* Ba$_{3}$LaY$_{3}$O$_{9}$ (R3, #146): DFT (LDA) volume 16.9 Å³ per atom
* MgZr2Ir3 (P4/mmm): BEEF-vdW formation energy -0.78 eV per atom